First-principles data

gaseous Y(NCO)2, name: bis(isocyanato)yttrium; ωB97M-V//ωB97X-D3(BJ) (remark: not checked against measurements); IP_ad: 6.33 eV
gaseous TeH(NiPr2), name: (diisopropylamido)hydridotellurium; B2GP-PLYP-D3(BJ)//ωB97X-D3(BJ) (remark: not checked against measurements; the ion is at best metastable); IP_ad: 7.05 eV